DFT results

Ho2Fe17C3 in R-3m by r2SCAN → formation energy -0.07 eV per atom
Y2SnTe in No. 123 by r2SCAN+rVV10 → formation energy -1.28 eV per atom